Computed values

- K₂BeSnTe₄ (I-42m): r2SCAN's bands fitted to HSE06's (with spin-orbit coupling) HSE06+SOC band gap of the bands used 1.30 eV
- Sr₃InP₃ (Pnma): r2SCAN's bands fitted to HSE06's (with spin-orbit coupling) HSE06+SOC band gap of the bands used 1.42 eV
- CdIn₂GeN₄ (I-42m): r2SCAN's bands fitted to HSE06's (with spin-orbit coupling) HSE06+SOC band gap of the bands used 1.18 eV
- Mg3HgTe4 (I-42m), temperature: 600, bands: hse06, carriers: electrons, doping: 19: r2SCAN's bands fitted to HSE06's (with spin-orbit coupling) HSE06+SOC band gap of the bands used 2.03 eV
- C (Immm): r2SCAN's bands fitted to HSE06's (with spin-orbit coupling) HSE06+SOC band gap of the bands used 1.36 eV
- NaBiGeTe₃ (P3m1): r2SCAN's bands fitted to HSE06's (with spin-orbit coupling) HSE06+SOC band gap of the bands used 0.37 eV
- zircon-type LaVO₄: r2SCAN's bands fitted to HSE06's (with spin-orbit coupling) HSE06+SOC band gap of the bands used 4.58 eV
- CdTe: r2SCAN's bands fitted to HSE06's (with spin-orbit coupling) HSE06+SOC band gap of the bands used 1.28 eV
- LuZnGaO₄ (P2/m), temperature: 600, bands: hse06, carriers: holes, doping: 19: r2SCAN's bands fitted to HSE06's (with spin-orbit coupling) HSE06+SOC band gap of the bands used 3.86 eV
- AgCuZnSiTe4 (I-4): r2SCAN's bands fitted to HSE06's (with spin-orbit coupling) HSE06+SOC band gap of the bands used 0.93 eV
- Sr₃(BO₃)As (P6₃/mmc): r2SCAN's bands fitted to HSE06's (with spin-orbit coupling) HSE06+SOC band gap of the bands used 2.80 eV
- ZnGaON (Pmc2₁): r2SCAN's bands fitted to HSE06's (with spin-orbit coupling) HSE06+SOC band gap of the bands used 1.79 eV
- karrooite (MgTi2O5) (Cmcm): r2SCAN's bands fitted to HSE06's (with spin-orbit coupling) HSE06+SOC band gap of the bands used 4.45 eV
- CuGa₃As₂Te₂ (P-4m2): r2SCAN's bands fitted to HSE06's (with spin-orbit coupling) HSE06+SOC band gap of the bands used 0.72 eV
- ZnSc2Se4 (Fd-3m): r2SCAN's bands fitted to HSE06's (with spin-orbit coupling) HSE06+SOC band gap of the bands used 0.83 eV
- Zn₂Ni₃O₈ (C2/m): r2SCAN's bands fitted to HSE06's (with spin-orbit coupling) HSE06+SOC band gap of the bands used 2.32 eV